Simulation summary

Cr5S8Tl in C2/m, V_S^{×} (site 3 of 4), 28-atom cell, from the pure elements; HSE (remark: not the ground state; doubtful: it includes the strain energy of another functional's geometry); defect formation energy: 2.4 eV
BaIr8P4 in I4/m; PET-OMat-S (machine-learned potential); volume: 17 Å³/atom
IrNi2Sc4Zn in R-3m, V_Zn^{×}, 32-atom cell; r²SCAN; N(E) within ~0.4 eV of E_F: 0.596 states/eV per atom
CuGe2LaNi(100) surface in I-4m2, 6.3 Å film; WC (remark: doubtful: it includes the strain energy of another functional's geometry); E_surf: 1.7 J/m^2
CaMg6Y2 in P6/mmm; optB88-vdW (remark: doubtful: it includes the strain energy of another functional's geometry); enthalpy of formation: -0.1 eV/atom
H5La2(110) surface in I4_1/amd, 7.8 Å film; r²SCAN; E_vac − E_F: 1.7 eV
Ti4RhPd in P4/mmm, neutral Ti vacancy (next to 1 Pd, 4 Rh and 9 Ti), 54-atom cell, from the pure elements; HSE (remark: doubtful: it includes the strain energy of another functional's geometry); defect formation energy: 4.0 eV
Sr4IrPd in C2/c, (001) surface, 12.8 Å film; HSE; N(E) within ~0.2 eV of E_F: 0.455 states/eV per atom
K4BeP2 in R-3m; vdW-DF3-opt1; calculated energy band gap: 1.0 eV
Cl3HMn in P-1, V_Cl^{×} (site 2 of 3), 30-atom cell; r2SCAN+rVV10 (remark: not the ground state); total magnetic moment per cell: 29 μ_B; largest local spin magnetic moment μ_spin: 4.534 μ_B
AsCd2CsRbSb in Imm2; vdW-DF-cx (remark: doubtful: it includes the strain energy of another functional's geometry); enthalpy of formation: -0.5 eV/atom
TaNbMoMn in P4mm, (110) surface, 13.2 Å film; GGA-PBEsol; calculated energy band gap: 0.0 eV
Y2Mg3SiGe in P-1; GGA-PBEsol; volume: 22 Å³/atom
AgInTiZn(110) surface in P4mm, 8.4 Å film; r2SCAN+SOC; E_vac − E_F: 4.3 eV
FePt3 in P4/mmm, Sb_Fe, 1 in 8; r²SCAN; energy of substitution: 0.6 eV
Hf3Rh2Ta in P4/mmm; r²SCAN; calculated energy band gap: 0.0 eV
RuRh4 in I4/m, (001) surface, 5.7 Å film; GGA-PBEsol; E_vac − E_F: 5.0 eV
AlGe2LaTi in I-4m2, Mo_Ti, 1 in 5; HISS; N(E) within ~0.4 eV of E_F: 0.394 states/eV per atom
CoNi2V3(110) surface in P4/mmm, 8.9 Å film; r²SCAN; E_vac − E_F: 4.4 eV
Ir5Ta4 in I4/mmm; r²SCAN; a-axis lattice constant: 8.504 Å; cell parameter along the c axis: 3.925 Å
Sr3CaS4 in P4/mmm; AM05 (remark: doubtful: it includes the strain energy of another functional's geometry); enthalpy of formation: -2.2 eV/atom
AuPt12Sb3 in P4/mmm, Zn_Pt (site 1 of 5), 1 in 24; r2SCAN+rVV10; N(E) within ~0.4 eV of E_F: 0.469 states/eV per atom
Sr2CoO2Br2 in I4/mmm, P substituting for O, 1 in 10; r2SCAN+D3(BJ); a-axis lattice constant: 4.117 Å; cell parameter along the c axis: 16.35 Å; ⟨d⟩ from the doped site to its 2 NNs: 2.112 Å; volumetric strain based on volume per atom: 2.523 %
Cu6Pt in R-3m, V_Pt^{×}, 28-atom cell, Cu-rich; SG4 (remark: doubtful: it includes the strain energy of another functional's geometry); defect formation energy: 1.3 eV